Computed values

| Formula | Method | Remark | Gibbs free energy of reaction at 200 °C and 1 bar partial pressure of each gas [eV] | Gibbs free energy of reaction at 300 °C and 1 bar partial pressure of each gas [eV] |
|---|---|---|---|---|
| reaction 1/2 [RhCl(CO)2]2(g) + HCHO(g) → Rh(s) + 3 CO(g) + 1/2 H2(g) + HCl(g) | rev-vdW-DF2 | this method missed its lab check, putting depositions too far uphill | -0.15 | -0.56 |